{"compound": "LaPd2F8", "space_group": "C2/m", "system": "Pd-site Ag (Ag_{Pd}), 1/6 substitution", "method": "mBEEF", "remark": "doubtful: a missing or small moment may come from starting with too little spin, or none", "density of electronic states g(E) within roughly 0.4 eV on either side of the Fermi level [states/eV per atom]": 0.254}
{"compound": "EuRhSi3", "space_group": "I4mm", "method": "HSE06 hybrid DFT", "density of electronic states g(E) within roughly 0.4 eV on either side of the Fermi level [states/eV per atom]": 0.332, "near-EF spin polarization [%]": 15.15, "highest spin moment of any atom [μ_B]": 6.834}